Simulation summary

When zinc blende AlN with Sc on 66.7% of the cation sites (stress-free, one quasi-random Sc32Al16N48 cell) is calculated with r²SCAN+rVV10, the cell volume divided by the number of cation sites is 25.91 Å3.
We ran r²SCAN+rVV10 on zincblende Al$_{0.67}$Sc$_{0.33}$N with 8.33% of the cations replaced by Mg and 8.33% of the anions by O (fully relaxed Al$_{28}$Sc$_{16}$Mg$_4$N$_{44}$O$_4$ supercell, one special quasi-random structure) and found that its cell volume divided by the number of cation sites is 23.54 Å3.
We ran r²SCAN+rVV10 on hexagonal wurtzite AlN (uniform switching path through layered-hexagonal, (0001) film, ε$_{biax}$ = -3%) and found that its V$_{TS}$ per cation is 17.94 Å3, its c/a ratio at the transition state is 1.518 and its calculated band gap (at the transition state) is 4.49 eV.
When Ti-doped monoclinic Hf$_{0.5}$Zr$_{0.5}$O$_2$ (P21/c) with 12.5% of cation sites substituted (in-plane cell vectors of the polar phase's (111) plane scaled by 0% biaxial strain, own orientation of lowest energy, one special quasi-random Hf$_{14}$Zr$_{14}$Ti$_4$O$_{64}$ cell) is calculated with r²SCAN+rVV10 (remark: the monoclinic phase is strongly distorted), the cell volume divided by the number of cation sites is 34.65 Å3 and the mean of the two in-plane normal stresses (positive in tension) is 2.4 GPa.